Calculated properties

| formula | space group | method | result |
|---|---|---|---|
| Yb₂AlSi₂ | No. 127 | r2SCAN | interband ε_2 at 3 eV 19; interband ε_2 at 5 eV 7.4 |
| CaNi₄SbAs₂ | No. 123 | r2SCAN | interband ε_2 at 0.5 eV 40; interband ε_2 at 0.75 eV 35; interband ε_2 at 1 eV 25; interband ε_2 at 1.25 eV 16; interband ε_2 at 1.5 eV 13; interband ε_2 at 2 eV 12 |
| Sr₂Ni₃PdGe₄ | No. 115 | r2SCAN | interband ε_2 at 0.5 eV 71; interband ε_2 at 0.75 eV 58; interband ε_2 at 1 eV 34; interband ε_2 at 1.25 eV 26; interband ε_2 at 1.5 eV 15; interband ε_2 at 2 eV 9.4 |
| Nb₃RhC | No. 63 | r2SCAN | interband ε_2 at 3 eV 17; interband ε_2 at 5 eV 14 |
| VCr | No. 74 | r2SCAN | interband ε_2 at 3 eV 32; interband ε_2 at 5 eV 8.9 |
| ScMg2Ag8 | C2/m | r2SCAN | interband ε_2 at 0.5 eV 69; interband ε_2 at 0.75 eV 54; interband ε_2 at 1 eV 47; interband ε_2 at 1.25 eV 42; interband ε_2 at 1.5 eV 30; interband ε_2 at 2 eV 17 |
| Rh₂PdSb | No. 123 | r2SCAN | interband ε_2 at 3 eV 17; interband ε_2 at 5 eV 7.6 |
| CaAuZnGa₂ | No. 44 | r2SCAN | interband ε_2 at 0.5 eV 35; interband ε_2 at 0.75 eV 21; interband ε_2 at 1 eV 19; interband ε_2 at 1.25 eV 18; interband ε_2 at 1.5 eV 17; interband ε_2 at 2 eV 25 |
| YAuZnIn | F-43m | r2SCAN | interband ε_2 at 0.5 eV 7.6; interband ε_2 at 0.75 eV 12; interband ε_2 at 1 eV 21; interband ε_2 at 1.25 eV 37; interband ε_2 at 1.5 eV 47; interband ε_2 at 2 eV 18 |
| Ca₉Bi₃N₂ | No. 164 | r2SCAN+rVV10 | interband ε_2 at 0.5 eV 20; interband ε_2 at 0.75 eV 5.9; interband ε_2 at 1 eV 1.7; interband ε_2 at 1.25 eV 3.3; interband ε_2 at 1.5 eV 7.0; interband ε_2 at 2 eV 3.3 |
| Ba2RhPdGe | P4/nmm | r2SCAN | interband ε_2 at 0.5 eV 31; interband ε_2 at 0.75 eV 21; interband ε_2 at 1 eV 16; interband ε_2 at 1.25 eV 19; interband ε_2 at 1.5 eV 15; interband ε_2 at 2 eV 12 |
| V₃Rh₂Ir₃ | No. 71 | r2SCAN | interband ε_2 at 3 eV 29; interband ε_2 at 5 eV 8.1 |
| Sc₂ZrC₂ | No. 166 | r2SCAN | interband ε_2 at 3 eV 9.2; interband ε_2 at 5 eV 7.0 |
| Ca₄Ag₃Sn | No. 166 | r2SCAN | interband ε_2 at 0.5 eV 24; interband ε_2 at 0.75 eV 22; interband ε_2 at 1 eV 37; interband ε_2 at 1.25 eV 36; interband ε_2 at 1.5 eV 17; interband ε_2 at 2 eV 7.0 |
| Ba₃Sr₂Al₅Sn | No. 187 | r2SCAN | interband ε_2 at 3 eV 13; interband ε_2 at 5 eV 4.2 |
| Au₆AlSn | No. 12 | r2SCAN | interband ε_2 at 3 eV 9.8; interband ε_2 at 5 eV 4.6 |
| La₂Mo₂C₃ | No. 12 | r2SCAN | interband ε_2 at 0.5 eV 54; interband ε_2 at 0.75 eV 41; interband ε_2 at 1 eV 29; interband ε_2 at 1.25 eV 29; interband ε_2 at 1.5 eV 23; interband ε_2 at 2 eV 15 |
| Sr3PdAs4 | Immm | r2SCAN+rVV10 | interband ε_2 at 0.5 eV 2.6; interband ε_2 at 0.75 eV 4.8; interband ε_2 at 1 eV 3.8; interband ε_2 at 1.25 eV 7.7; interband ε_2 at 1.5 eV 14; interband ε_2 at 2 eV 7.0 |
| HfRh₃B | No. 221 | r2SCAN | interband ε_2 at 3 eV 24; interband ε_2 at 5 eV 13 |
| Ca₃Pd₄Ga₄ | No. 217 | r2SCAN | interband ε_2 at 3 eV 7.6; interband ε_2 at 5 eV 5.1 |
| Sc₂ZrNi₄Ge₄ | No. 71 | r2SCAN | interband ε_2 at 3 eV 13; interband ε_2 at 5 eV 9.7 |
| Sc₂Au₄Zn₃ | No. 12 | r2SCAN | interband ε_2 at 3 eV 10; interband ε_2 at 5 eV 8.0 |
| TiTa₂C₃ | No. 71 | r2SCAN | interband ε_2 at 3 eV 8.0; interband ε_2 at 5 eV 11 |
| HfZr₃Si₂ | No. 42 | r2SCAN | interband ε_2 at 3 eV 16; interband ε_2 at 5 eV 8.1 |